* SiO$_2$ (silicon(IV) oxide) in C222$_1$, orthorhombic, (110) surface, slab thickness = 13.2 Å: SCAN E$_{vac}$ − E$_{CBM}$ 4.31 eV; vs expt.: SiO2 (amorphous): electron affinity = 0.9 eV (300 K, approximate)
* SnSSe in P3m1, trigonal, ultrathin sheet, 3-layer: PBE+D3(BJ) (remark: doubtful) E$_{vac}$ − E$_{CBM}$ 5.18 eV
* BeGeAs$_2$ (11$\bar{2}$0) surface in R3m, rhombohedral, slab thickness = 7.6 Å: DFT-PBEsol E$_{vac}$ − E$_{CBM}$ 4.78 eV
* Ge$_3$Si (11$\bar{2}$0) surface in P3m1, trigonal, d$_{slab}$ = 7.9 Å, hydrogen termination: DFT-PBEsol E$_{vac}$ − E$_{CBM}$ 3.32 eV
* PbHgTe$_2$ in R3m, rhombohedral, ultrathin sheet, 3-layer: HSE06@PBE (remark: doubtful) E$_{vac}$ − E$_{CBM}$ 4.56 eV
* Al5P3As2, (100) film, about 8 Å thick ({110} on the underlying cubic axes): DFT-HSE06 E$_{vac}$ − E$_{CBM}$ 4.05 eV
* MgTe (magnesium telluride), (001) surface slab, around 12 Å in thickness: DFT-PBEsol E$_{vac}$ − E$_{CBM}$ 4.37 eV
* Bi$_2$S$_3$ (bismuth sulphide) in R$\bar{3}$m, rhombohedral, ultrathin sheet, 2-layer: PBE+D3 E$_{vac}$ − E$_{CBM}$ 5.64 eV